DFT results

Within RPBE against the same mixture relaxed again, Nb₅Si₃ (space group I4/mcm) (compare: mixture) is found to have a ΔE_RPBE vs. competing-phase mixture of -57 meV per atom. Ir₂Zr₂SbAs (space group P4̄m2) (compare: mixture) was studied in RPBE against the same mixture relaxed again, where its ΔE_RPBE vs. competing-phase mixture equals 19 meV per atom. ScSr₂O₃Cl (space group P4/nmm) (compare: mixture) was studied in RPBE against the same mixture relaxed again, where its ΔE_RPBE vs. competing-phase mixture equals -26 meV per atom. Within RPBE against the same mixture relaxed again, Ti₂B (space group I4/mcm) (compare: mixture) is found to have a ΔE_RPBE vs. competing-phase mixture of 160 meV per atom. Ir₂CaO₅ (space group Pnnm) (compare: mixture) was studied in RPBE against the same mixture relaxed again, where its ΔE_RPBE vs. competing-phase mixture equals 22 meV per atom. Al₂Ga₂AuCu (space group P4mm) (compare: mixture) was studied in RPBE against the same mixture relaxed again, where its ΔE_RPBE vs. competing-phase mixture equals 31 meV per atom. gamma-CuI (compare: mixture) was studied in RPBE against the same mixture relaxed again, where its ΔE_RPBE vs. competing-phase mixture equals 30 meV per atom. Ir₃Ni₂Th (space group P6/mmm) (compare: mixture) was studied in RPBE against the same mixture relaxed again, where its ΔE_RPBE vs. competing-phase mixture equals -27 meV per atom. Within RPBE against the same mixture relaxed again, Cu8Si (space group Fm-3m) (compare: mixture) is found to have a ΔE_RPBE vs. competing-phase mixture of 26 meV per atom. Within RPBE against the same mixture relaxed again, Li₂KCs₂I₅ (space group Pnma) (compare: mixture) is found to have a ΔE_RPBE vs. competing-phase mixture of 18 meV per atom.